formula; space group; case; method; remark; result
tetragonal CrMnAl2(110) slab; P4mm, tetragonal; d_slab = 8.2 Å; vdW-DF; doubtful: it includes the strain energy of another functional's geometry; surface energy per unit area 1.66 J m-2
CaSiN2; I-42d; (110) surface, 5.5 Å film; HSEsol; -; ionization potential 4.89 eV
monoclinic Cu2Sb2Se5; C2/m, monoclinic; 2D sheet, 1-layer; HSE06+D3(BJ); doubtful: it includes the strain energy of another functional's geometry; formation enthalpy 0.03 eV atom⁻¹
orthorhombic RuCo4AlSi4; Amm2, orthorhombic; -; r2SCAN; -; net magnetic moment μ 0.31 μB per atom
Y3Pt2Au3; P31m; Lu substituting for Y, 1 in 9; PBEsol; -; energy of substitution 0.04 eV
hexagonal Sc5Sb3S; P63/mcm, hexagonal; In_Sc (8-fold site), x_In = 5%; PBEsol; -; N(E) within ~0.4 eV of E_F 0.688 states/eV per atom
cubic MgZrRhCu; F-43m, cubic; neutral V_Mg, calculated in a cell of 32 atoms; r2SCAN; -; "mean outward displacement of first-shell atoms from the defect site 0.006 Å; largest displacement of a host atom 0.044 Å"
monoclinic KNdW2O8; C2/m, monoclinic; -; DD-r2SCANH; doubtful; "calculated width of the largest electronic gap close to E_F 5.811 eV; calculated occupied-unoccupied gap 5.811 eV"
tetragonal Sc4Pd5Ag; P4/mmm, tetragonal; -; PBEsol; -; incompressibility 128 GPa
tetragonal CaAu2GaGe; P4/nmm, tetragonal; -; r2SCAN; -; calculated VBM–CBM gap 0.00 eV
tetragonal NbFePd14; P4/mmm, tetragonal; neutral V_Pd (site 3 of 5), relative to the pure elements, supercell of 32 atoms; HSE06; doubtful: it includes the strain energy of another functional's geometry; ΔE_f 1.66 eV
hexagonal Na3Ba3As2Bi; P-62m, hexagonal; -; optPBE-vdW; doubtful: it includes the strain energy of another functional's geometry; formation enthalpy -0.91 eV atom⁻¹
tetragonal B2PAs(110) slab; I-42d, tetragonal; d_slab = 11.5 Å; HISS; -; calculated E_g (direct) 2.167 eV
ZrTa3C4; I4/mmm; neutral Zr-on-Ta antisite (site 2 of 2), 40-atom cell, from the pure elements; r2SCAN; -; ΔE_f -0.86 eV
tetragonal InGaAl2P4; P-4m2, tetragonal; Cd_Al (site 3 of 3), 1 out of 8; HSE06; -; energy of substitution 2.29 eV
tetragonal LiRaAgAs2(100) slab; I-4m2, tetragonal; d_slab = 9.2 Å; HISS; doubtful; calculated VBM–CBM gap 0.37 eV
monoclinic NaLiZnSe2; C2/m, monoclinic; -; SevenNet-0 (machine-learned potential); -; lowest zone-centre optic mode frequency (negative when imaginary) 50.49 1/cm
hexagonal TiCoSi; P-62m, hexagonal; Au_Si (next to 6 Co and 3 Ti), x_Au = 16.7%; r2SCAN; -; "cell length a 5.957 Å; c-axis lattice parameter 3.851 Å; average distance from the dopant site to its 9 nearest neighbors 2.536 Å; relative variation of the volume per atom 3.472 %"
NiAl2; -; (100) film, about 8 Å thick ({100} on the underlying tetragonal axes); PBEsol; -; N(E) within ~0.2 eV of E_F 0.320 states/eV per atom
tetragonal Ba2TiSe4(100) slab; I4/mmm, tetragonal; d_slab = 7.4 Å; r2SCAN+SOC; doubtful: the cell's symmetry or starting geometry may have kept it from a lower structure; CBM depth below vacuum 4.13 eV
Sc4As2SeS; P2/m; neutral N interstitial, 32-atom cell, from the pure elements; LDA; doubtful: it includes the strain energy of another functional's geometry; ΔE_f -0.11 eV
tetragonal W3MoGe4Si4; P4mm, tetragonal; neutral V_Ge (next to 1 Mo, 5 Si and 4 W), calculated in a cell of 48 atoms; r2SCAN; -; "mean outward displacement of first-shell atoms from the defect site -0.064 Å; largest displacement of a host atom 0.243 Å"
hexagonal SmRh6Ge4; P-6m2, hexagonal; -; PBEsol; -; "N(E) within ~0.4 eV of E_F 1.036 states/eV per atom; spin polarisation of the electronic states near the Fermi level 60.08 %"
tetragonal MnGaGe; P4/nmm, tetragonal; Sn_Ge, 1 out of 8; PBEsol+DMFT; -; "maximum PM-phase persistent d-shell moment 2.607 Bohr magnetons; max. instantaneous d moment 3.027 Bohr magnetons"
tetragonal Zr4RuRh; P4/mmm, tetragonal; -; MS1; -; N(E) within ~0.4 eV of E_F 0.839 states/eV per atom
trigonal WTiSi3C5; P3m1, trigonal; -; r2SCAN; -; "cell length a 3.129 Å; c-axis lattice parameter 13.47 Å"
hexagonal MgCo6P4; P-6m2, hexagonal; C_P (9-fold site), 1 out of 12; BEEF-vdW; -; energy of substitution 2.87 eV
RuRh5Al6; Immm; (001) surface, 18.9 Å film; HSE03; -; E_vac − E_F 4.69 eV
hexagonal NaBeP(11-20) slab; P63/mmc, hexagonal; d_slab = 7.3 Å; r2SCAN; -; calculated VBM–CBM gap 2.15 eV
orthorhombic Hf2NiC(110) slab; Cmcm, orthorhombic; d_slab = 16.4 Å; r2SCAN; -; surface energy per unit area 2.71 J m-2
Ga2Al3N5; I-4m2; neutral Ga vacancy, 50-atom cell; PBEsol; -; "total spin moment m_s of the cell 3 Bohr magnetons; largest on-site spin moment 0.502 Bohr magnetons"
cubic La2Sn2O7; Fd-3m, cubic; Nd_La, 1 out of 8; r2SCAN; -; "total spin moment m_s of the cell 3 Bohr magnetons; largest on-site spin moment 2.880 Bohr magnetons"